Computed values

Formula	Symmetry	System	Method	Remark	Work function [eV]
BCo2Fe	Pnma	(010) surface plane, film thickness 9.8 Å	r2SCAN meta-GGA	-	4.0
Al4Cr	-	(101) slab, ~12 Å thick ({215} of the parent tetragonal lattice)	HSEsol	doubtful	4.2